amorphous indium zinc oxide with an atomic In:Zn ratio of 1:2, H on metal at an O vacancy holding one H (charge -1; with two electrons trapped on metals) by LAK on r²SCAN geometries (remark: such values missed their lab check, which had only other elements; a learned potential made the glass; most sites may ionize in a larger cell; some sites include a lasting rearrangement of the glass; most sites are probably less stable than at charge +1) → mean magnitude of the ²H quadrupolar coupling constant C_Q over 24 sites 0.053 MHz, minimum magnitude of the ²H quadrupolar coupling constant C_Q over 24 sites 0.031 MHz, upper end of the range of ²H C_Q magnitudes at 24 sites 0.086 MHz, 1σ width of the distribution of ²H quadrupolar coupling (C_Q) magnitudes over 24 sites 0.013 MHz, magnitude of the ²H quadrupole coupling constant C_Q (e²qQ/h), mean of 3 sites bonded to 2 In and 1 Zn 0.042 MHz, magnitude of the ²H quadrupole coupling constant C_Q (e²qQ/h), mean of 7 sites bonded to 1 In and 1 Zn 0.050 MHz